HSE06-D3(BJ) on r2SCAN+rVV10 geometries run on antiparallel bilayer of boron phosphide on MoS2 midway between AbA Ba and AbA Cb stacking, sites lettered from the bottom, anions in capitals, strained to a common lattice (remark: not checked against measurements; sensitive to the layer spacing, which this method didn't relax) finished: energy relative to AbA Ba stacking = -6.65 meV per unit cell